crystal; symmetry; case; theory; vacuum work function [eV]
orthorhombic La-Pd-Cu compound La2Pd4Cu3; #64; (130) surface plane; r2SCAN meta-GGA; 3.4